* bare Co(0001), N atom (bonded to 2 N, and to Co of the surface) of intact adsorbed benzotriazole, coverage 1.19 per nm²: r2SCAN+rVV10 shortest N–N bond length 1.36 Å, longest N–N bond length 1.40 Å, distance from adsorbate N to the bonded surface Co atom 2.09 Å, height relative to the topmost heavy atom of the surface before adsorption 2.1 Å